1. regular Si atom (as a self-trapping site) near the interface of nitrided SiO2 on Si(001), distance to interface 1 = 2.8 Å, in a-SiO₂, nearest neighbors 2 × N, 2 × O: HSE06 hybrid DFT (remark: one site in one model) spin-only total magnetic moment of the supercell, charge state 0 0.00 Bohr magnetons
2. interstitial H near the interface of Al2O3 on In0.5Ga0.5As(110), 0.3 Å into the amorphous Al2O3 from interface 2, the lower (110) face of In0.5Ga0.5As against Al2O3, bonded to 1 As at charge +1, bonded to 1 Al + 1 Ga at charge -1: HSE06 hybrid DFT (remark: one site in one model) spin-only total magnetic moment of the supercell, charge state -1 0.00 Bohr magnetons, d(H–Al), shortest bond of the H atom, q = -1 1.673 angstrom, q_IAO(H), charge state -1 -0.20 e
3. Zn_Si near the a-SiO₂/a-InGaZnO₄ interface, at a depth of 1.0 Å in amorphous SiO₂ from interface 1, 4-fold coordinated by O: HSE06 hybrid DFT (remark: one site in one model) spin-only total magnetic moment of the supercell, charge state +1 1 Bohr magnetons, d(Zn–O), shortest bond of the Zn atom, q = +1 1.784 angstrom, q_IAO(Zn), charge state +1 1.50 e, maximum Hirshfeld spin moment on a single atom (O), charge state +1 0.56 Bohr magnetons
4. Co on Zr's site in free-standing monolayer 1T-ZrS2: HSE06 hybrid DFT (remark: such sites, shapes and spins missed their lab check) total magnetic moment (spin only) in charge state 0 3 Bohr magnetons, minimum Co–S distance for defect charge 0 2.32 angstrom, Bader charge on Co (q = 0) 1.00 e, total magnetic moment (spin only) in charge state -1 2 Bohr magnetons, minimum Co–S distance for defect charge -1 2.37 angstrom, Bader charge on Co (q = -1) 1.04 e